Simulation summary

formula	symmetry	case	functional	remark	result
cyclo[C(O)CCH2CH2CHCCH2CH2]_ad + O_ad → cyclo[C(O)CCHCH2CHCCH2CH2]_ad + OH_ad on the (111) surface of Pt	-	-	rev-vdW-DF2	not checked against measurements	reaction energy (each species adsorbed separately) -0.48 eV
bare Rh(111)	-	Si atom (in C4H10NSi; bonded to N, and to 3 Rh of the surface) of reacted SiH3(NEt2) (split into C4H10NSi (on Rh) and 3 × H (on Rh)), coverage 1.01 per nm²	RPBE ΔSCF on r2SCAN+rVV10 geometries	its lab check passed, but had no case like this; other products may be lower	core-level Si 2p3/2 binding energy (from the Fermi level, calibrated to one measured line) 99.40 eV
the aqueous conversion of [Sc(C6H5O7)(OH)(H2O)3]⁻ (capped trigonal prismatic, singlet, ligand bound by 1 alcohol OH and 2 carboxyl O, protonated at coordinated alcohol O) to [Sc(C6H5O7)(OH)(H2O)2]⁻ (octahedral, singlet, ligand bound by 1 alcohol OH and 2 carboxyl O, protonated at coordinated alcohol O)	-	balanced by liquid water; ligand, in any protonation state: citrate	ωB97M-V/SMD//B3LYP-D4 with 12 explicit outer waters and a learned potential's vibrations	not checked against measurements; unsure by about 10 kJ/mol	standard Gibbs energy change at 25 °C 7.0 kJ/mol
HO2⁻-mediated oxidation of the Si-Si bond of SiH3-SiH3 (cluster model for Si) in water	-	multistep oxidation pathway, [etchant] = 1 M, without additional explicit water	LC-ωPBE-D3(BJ)/SMD//B3LYP-D4	this method missed its lab check; with so few waters the separated reactants lie too high, so the etchant seems too reactive	Gibbs energy of the reactant complex relative to the separated reactants (25 °C) 24.3 kJ/mol; Gibbs energy of the first transition state relative to the separated reactants (Si-O forms, 25 °C) 33.0 kJ/mol; Gibbs energy of the first intermediate relative to the separated reactants (with the bond whole, 25 °C) -0.5 kJ/mol; Gibbs energy of the second transition state relative to the separated reactants (Si-O forms and Si-O breaks, 25 °C) 26.7 kJ/mol; Gibbs energy of the second intermediate relative to the separated reactants (adduct, 25 °C) -1.0 kJ/mol; Gibbs energy of the third transition state relative to the separated reactants (Si-O forms, Si-Si breaks and O-O breaks, 25 °C) 37.9 kJ/mol
COOH(ads) → CO(ads) + OH(ads) on ZrSi2(021) (Si termination, axis order c < a < b)	-	-	harmonic transition-state theory on rev-vdW-DF2	this method missed its lab check on barriers; the barrier may be too low, as DFT didn't follow the whole path	log10 of the forward rate constant in s⁻¹ (200 °C) 7.0; log10 of the forward rate constant in s⁻¹ (300 °C) 8.3; log10 of the forward rate constant in s⁻¹ (400 °C) 9.3; log10 of the backward rate constant in s⁻¹ (300 °C, per site at unit coverages) 0.6
zinc-blende InP	F-43m	As on In's site, charge +1, spin 1/2, about Td symmetry, nucleus: P with 4 In at 2.56 to 2.57 Å, 4.23 Å from the atom with the most spin, mean of 12 alike	PBEsol on HSE06 geometries	-	net spin on the atom (in its Voronoi cell) 0.011 electrons
amorphous ternary oxide containing indium and zinc in a mole ratio of 1 to 3	-	Zn atom (neighbours O at 1.94, 1.96 and 2.00 Å; H at 1.62 Å; nearest metal Zn at 3.11 Å; 1.62 Å from the defect) at interstitial H (charge -1; as H on metal; nearest metals Zn at 1.6 Å, Zn at 1.9 Å, In at 2.2 Å, Zn at 3.0 Å and Zn at 3.1 Å)	LAK ΔSCF on r2SCAN geometries	not checked against measurements; a learned potential made the glass; usually not the lowest form at this charge; without the cell's charged background, about 0.2 eV higher per unit of positive charge	core-level Zn 2p binding-energy shift (relative to its element's mean in the defect-free film) -0.08 eV
hydroxylated m-HfO2(-111) surface with terminal OH, bridging OH and H2O coverages of 2.3, 2.3 and 2.3 nm⁻²	-	O atom (bonded to 2 H, and to Hf of the surface; donating an H bond to O) of intact adsorbed H2O, 0.76 nm⁻² coverage	HSE06 ΔSCF on r2SCAN+rVV10 geometries	not checked against measurements	core-level O 1s binding-energy shift (relative to O bonded to 2 H in gaseous H2O) -1.75 eV
Al0.75Sc0.25N in the zinc blende structure with As on 8.33% of anion sites	-	fully relaxed, single Al36Sc12N44As4 SQS	r2SCAN+rVV10	-	mean Bader charge of Al 2.46 e; mean Bader charge of Sc 1.86 e; mean Bader charge of N -2.34 e; mean Bader charge of As -2.06 e
HfZrO4	Pc	Sc on Hf's site, polar orthorhombic phase, Hf and Zr in alternate (001) planes, charge +1, spin 1, about C1 symmetry, nucleus: O with 1 Hf at 2.03 Å, 1 Sc at 2.14 Å and 1 Zr at 2.15 Å, 2.65 Å from the atom with the most spin	HSE06	a lower, rearranged state exists	isotropic ¹⁷O hyperfine coupling a -6.50 MHz; axial ¹⁷O hyperfine coupling b (A∥ = a + 2b) -3.82 MHz; quadrupole coupling eQVzz/h of ¹⁷O -1.35 MHz; field-gradient asymmetry η 0.84; net spin on the atom (in its Voronoi cell) 0.071 electrons; net s spin on the atom (in its PAW sphere) 0.002 electrons
gas-phase reaction TaH2Br3 + H2 → TaH3Br2 + HBr	-	-	transition-state theory with Eckart tunneling on ωB97M-V//ωB97X-D3(BJ)	this method missed its lab check on rates	log10 of the rate constant in cm³ molecule⁻¹ s⁻¹ (100 °C, high-pressure limit) -29.9; log10 of the rate constant in cm³ molecule⁻¹ s⁻¹ (200 °C, high-pressure limit) -25.9; log10 of the rate constant in cm³ molecule⁻¹ s⁻¹ (300 °C, high-pressure limit) -23.3; log10 of the rate constant in cm³ molecule⁻¹ s⁻¹ (400 °C, high-pressure limit) -21.5
anatase TiO2	I41/amd	Sc on Ti's site, net spin 0 μB at charge +1 and 1 μB at charge 0	DD-r2SCAN	the same atoms are lower as another defect; the spin is unsure; may be a broken-symmetry spin state; the host also self-traps holes; such values missed their lab check	vertical photoionization energy (hole release from charge +1) 2.37 eV
bare Mo(110) surface	-	one impact of a neutral 25 eV He atom, perpendicular incidence, nominal impact point 0.1 Å from the topmost Mo, incidence axis 0.10 Å from Mo in the top layer and 1.47 Å from Mo 2.1 Å below that layer, T_s = 0 K, evaluated at the projectile's force maximum	PBEsol on r2SCAN geometries	not checked against measurements; one trajectory, not a mean	potential energy (relative to the slab at rest and the projectile far away) 23.31 eV
polar orthorhombic (Pca21) HfO2 with Y on 12.5% of the cation sites and compensating vacancies on 3.12% of the O sites	-	(111) film with ε_xx = ε_yy = +2% in the film plane, one Hf28Y4O62 SQS supercell, homogeneous reversal via space group Pbcm, O atoms traversing the cation planes	HSE06 on r2SCAN+rVV10 geometries	-	calculated band gap (at the transition state) 4.94 eV
nitrided SiO2 on 4H-SiC(11-20)	-	N atom (bonded to 3 Si at 1.75 to 1.77 Å; 5.9 Å from the defect's centre; 0.9 Å into the 4H-SiC from the interface) at interstitial H (charge -1; 3.5 Å into the amorphous SiO2 from the interface) in a stack	PBEsol ΔSCF on HSE06 geometries	atoms' shifts narrowly missed their lab check; one small model of the interface	core-level N 1s binding energy (from the valence band maximum of 4H-SiC, calibrated to one measured line) 396.54 eV
alpha-Ge	-	F_{i}-C_{Ge}, at the measured lattice, charge +1, Cs symmetry, local vibrational mode: the 4th highest of 4	r2SCAN	-	isotope shift of the harmonic wavenumber (¹³C in place of ¹²C at the defect's C) -18.0 cm-1
m-ZrO2	-	Hf_{Zr}-Ga_{Zr}, defect charge of -1	r2SCAN	-	Bader charge of O (mean over 2 atoms 1.3 Å from the defect's centre) -1.29 e; Bader charge of O (one atom 2.4 Å from the defect's centre) -1.30 e; Bader charge of O (one atom 2.5 Å from the defect's centre) -1.30 e; Bader charge of O (one atom 2.6 Å from the defect's centre) -1.36 e; Bader charge of O (one atom 2.7 Å from the defect's centre) -1.34 e; Bader charge of O (one atom 3.0 Å from the defect's centre) -1.36 e
pristine Ta(110)	-	surface Ta atom (bonded to 10 Ta, and to B and Cl of the adsorbate; 0.1 Å above the adsorbate-free surface's top heavy atom; Ta-Ta 2.77 to 3.38 Å, Ta-adsorbate B 2.59 Å, Ta-adsorbate Cl 2.66 Å) beside reacted BCl3 (split into BCl (on Ta) and 2 × Cl (on Ta)), 0.81 nm⁻² coverage	RPBE ΔSCF on r2SCAN+rVV10 geometries	its lab check passed, but had no case like this; other products may be lower	core-level Ta 4f7/2 binding energy (from the Fermi level, calibrated to one measured line) 22.10 eV; core-level Ta 4f7/2 binding-energy shift (relative to the substrate's own line) 0.54 eV
gaseous SnS	-	name: tin monosulfide	binary-encounter-Bethe (BEB) theory on G0W0 levels//ωB97X-D3(BJ)	not checked against measurements	total electron-impact ionization cross section at 70 eV 8.85 Å²; total electron-impact ionization cross section at 100 eV 7.94 Å²; total electron-impact ionization cross section at 200 eV 5.61 Å²; total electron-impact ionization cross section at 500 eV 3.02 Å²; total electron-impact ionization cross section at 1000 eV 1.76 Å²
amorphous In-Ga oxide (In:Ga = 1:5)	-	Ga atom (bonded to 5 O; 3.93 Å from the defect) at an O vacancy holding one H (charge -1; as H on metal; the missing O was bonded to 4 Ga; nearest metals Ga at 1.4 Å, Ga at 1.8 Å, Ga at 2.3 Å, Ga at 2.5 Å and Ga at 3.3 Å)	r2SCAN	such values missed their lab check; a learned potential made the glass; it may ionize in a larger cell; metals trap two of the electrons, and in HSE06 such forms are almost never as stable as charge +1	quadrupole coupling C_Q of ⁷¹Ga 26.2 MHz; field-gradient asymmetry η 0.43
interstitial O in amorphous InGaZnO4 (cooled at 270 K/ps)	-	at a site where it rests at charge 0 as a peroxide ion, with O bonded to Zn at 2.00 Å, In at 2.09 Å, and O bonded to In at 2.12 Å, Zn at 2.27 Å, Zn at 2.32 Å	HISS	a learned potential made the glass; not checked against measurements, and a related check on crystals missed; a single hole may be bound too weakly; one site in one model; includes a lasting rearrangement of the glass	transition level below conduction band (-1/-2) 1.80 eV; transition level above valence band (-1/-2) 1.34 eV
amorphous MgSiO3 network	-	one triplet O2 molecule, energetically preferred site in one glass model, centered 2.44 Å from the nearest atom of the unperturbed network, closest approach O–Mg at 2.62 Å	r2SCAN on r2SCAN+rVV10 geometries	not checked against measurements; a learned potential made the glass; bonds of the glass change; the search can miss sites where the gas takes an electron or reacts	solution energy (from the free gas, negative if bound) 0.19 eV
CH3-precovered (7.9 nm⁻²), Si-terminated TaSi2(10-12) with adsorbed SiH2Cl2	-	simulation cell of 1.53 nm² in the surface plane	RPBE//rev-vdW-DF2	the same calculation in rev-vdW-DF2 missed its lab check on clean surfaces; the surface itself rearranges; an adsorbed state may be short-lived; it may split as it lands; the layer has a lower arrangement that the search missed	adsorption energy (negative if bound) 0.37 eV
otherwise adsorbate-free InSb(110) surface	-	reaction H* → H(g) (desorption of a radical) at a surface In atom, with a bare neighbouring Sb atom, 1.80 nm² surface cell	HSE06-D3(BJ)//r2SCAN+rVV10	not checked against measurements	desorption energy 1.43 eV
amorphous ternary oxide containing gallium and zinc in a mole ratio of 1 to 5	-	Zn atom (bonded to 4 O; 2.73 Å from the defect) at interstitial H (charge +1; as a hydroxyl; nearest metals Zn at 2.4 Å, Zn at 2.4 Å, Zn at 2.5 Å, Zn at 2.5 Å and Zn at 2.7 Å)	LAK on r2SCAN geometries	such values missed their lab check; a learned potential made the glass	quadrupole coupling C_Q of ⁶⁷Zn 25.5 MHz
reaction of Ti(OH)F2–OTi(OH)3 (model compound for TiO2) with HF and the H3O⁺ ion that cleaves the Ti–O linkage in water	-	3 more waters included explicitly, 1 mol dm⁻³ etchant with its components already associated, metal first takes up the new ligand	ωB97M-V/C-PCM//B3LYP-D4	this method missed its lab check; includes the metal's uptake of water; the metal may hold too few waters; forms with a further bridge, which can be much lower, were left out	Gibbs energy of the product complex relative to the separated reactants (25 °C) -82.1 kJ/mol
bare Cu(111)	-	C atom (bonded to H, 2 C and Ru; one of 2 alike) of intact adsorbed tricarbonyl(1,3-cyclohexadiene)ruthenium, coverage 1.14 per nm²	RPBE ΔSCF on r2SCAN+rVV10 geometries	not checked against measurements; partly dissociated, with a bond stretched by over 18%; at best metastable, as a reacted form is lower	core-level C 1s binding-energy shift (relative to C bonded to H, 2 C and Ru in gaseous Ru(chd)(CO)3, a mean over 2 such atoms, after adding the adsorbate-free surface's work function) -1.58 eV
2H-MoS2	-	V_{Mo}-P_{S}, 2H polytype, at the measured lattice, charge -3, C1 but nearly Cs symmetry, local vibrational mode: the 2nd highest of 2, in a phonon gap	RPBE	its lab check passed, but had no case like this; the structure may be metastable in r2SCAN	harmonic wavenumber 261 cm-1
Si-N bond-breaking reaction in wet etching of silicon nitride (modeled as a Si(NH2)3-N(SiH3)2 cluster) by aqueous OH⁻ with N(CH3)4⁺	-	3 additional explicit water molecules, 1 M preassociated etchant, associative pathway	r2SCAN-D4/SMD//B3LYP-D4	this method missed its lab check; no saddle was found, so a constrained structure stands in for it	Gibbs energy of the second transition state relative to the separated reactants (Si-N breaks, 25 °C) 49.0 kJ/mol
rock salt Al0.75Sc0.25N with Zn on 4.17% of the cation sites and Zr on 4.17% of the cation sites	-	stress-free, one quasi-random Al32Sc12Zr2Zn2N48 cell	LDA	not checked against measurements	lattice constant a 4.176 Å
layered hexagonal (held flat) GaN with Mg on 16.7% of the cation sites and Ti on 16.7% of the cation sites	-	clamped to the wurtzite phase's (0001) plane at -2% biaxial strain, one quasi-random Ga32Mg8Ti8N48 cell	r2SCAN+rVV10	-	effective coordination number of Ga 3.1; mean bond length of Ga 1.828 Å; effective coordination number of Mg 3.4; mean bond length of Mg 1.945 Å; effective coordination number of Ti 3.6; mean bond length of Ti 1.874 Å
a-In–Ga–Zn–O with cation ratio In:Ga:Zn = 5:1:6	-	O atom (bonded to 1 In, 1 Ga and 2 Zn; to 1 Ga and 2 Zn without the defect; 3.52 Å from the defect) at interstitial H (charge -1; as H on metal; nearest metals In at 1.9 Å, In at 2.1 Å, Zn at 2.7 Å, Zn at 2.9 Å and In at 3.1 Å)	r2SCAN	such values missed their lab check; a learned potential made the glass; usually not the lowest form at this charge; the sign means little, as η is near 1	quadrupole coupling C_Q of ¹⁷O -1.51 MHz; field-gradient asymmetry η 0.90